Simulation summary

Calculations on orthorhombic InI (space group Cmcm) (uniaxial strain ε = +0.8% along [010]) with GGA-PBEsol yield a harmonic average of the effective mass of holes over crystal directions of 0.192 m0, a strain energy of 0.226 meV/atom and a longitudinal stress in uniaxial tension (+) or compression (−) of 0.265 GPa.
Calculations on rhombohedral KO3I (space group R3m) with GGA-PBEsol yield a harmonic average of the effective mass of holes over crystal directions of 0.659 m0.
Calculations on orthorhombic SrTiO2Se (space group Pmm2) with PBEsol+U yield a harmonic average of the effective mass of holes over crystal directions of 0.336 m0.
Calculations on tetragonal SnZnO2 (space group P4mm) (at p = 0.5 GPa) with PBE+D3+U (remark: doubtful) yield a harmonic average of the effective mass of holes over crystal directions of 1.067 m0.
With PBEsol+D3(BJ), we obtain for cubic K4SnS4 (space group P-43m) (remark: doubtful) a harmonic average of the effective mass of holes over crystal directions of 3.285 m0.
With rVV10, we obtain for orthorhombic SnO (space group Pmn21) ((010)-plane biaxial strain: -2%) a harmonic average of the effective mass of holes over crystal directions of 0.935 m0, a strain energy of 4.124 meV/atom and an average in-plane normal stress (+ tensile, − compressive) of -1.583 GPa.
With WC, we obtain for monoclinic PbGeBr4 (space group C2/m) (fixed PbGeCl4 cell) (remark: doubtful) a harmonic average of the effective mass of holes over crystal directions of 0.742 m0.
Calculations on tetragonal Pb2SnTiO6 (space group P4mm) with GGA-PBEsol yield a harmonic average of the effective mass of holes over crystal directions of 0.655 m0.
With GGA-PBEsol, we obtain for monoclinic Li2GaAlO4 (space group C2/m) a harmonic average of the effective mass of holes over crystal directions of 1.157 m0.
Calculations on GeSiO4 (space group I-4) (+2.4% biaxial strain in the (110) plane) with r2SCAN meta-GGA (remark: doubtful) yield a harmonic average of the effective mass of holes over crystal directions of 4.947 m0.
Calculations on rhombohedral GaS (space group R3m) with MS2 yield a harmonic average of the effective mass of holes over crystal directions of 0.434 m0.
With GGA-PBE, we obtain for orthorhombic ordered Ge0.25Si0.75O2 (space group Cmmm) ((001)-plane biaxial strain: +0.8%) a harmonic average of the effective mass of holes over crystal directions of 1.310 m0.